Crystal	Space group	Case	Method	Remark	Binding energy to the dislocation (positive if they attract, charge 0) [eV]
SiC	F-43m	Ti on Si's site at the Si core of the Lomer edge dislocation, Burgers vector 1/2⟨110⟩, line along ⟨110⟩, glide plane (001), core structure: 5/7 ring, one defect per 12.3 Å of line	HSE06 on r²SCAN geometries	the same calculation in r2SCAN missed its lab check in Si; the crystal between the cell's cores is strongly sheared	1.27